DFT results

HSE06 run on monoclinic PbSiS2Se2 (space group C2) finished: theoretical lowest direct bandgap = 1.695 eV, directionally averaged hole effective mass (harmonic mean) = 0.697 m_e
PET-OMAD-S (machine-learned potential) run on Lu4Cu4O4SSe3 (space group P4mm) (remark: doubtful: it relaxed to a cell whose proportions differ from the given one's by over 8%) finished: lowest q = 0 optical phonon frequency ν_opt (minus sign if imaginary) = 21.70 cm-1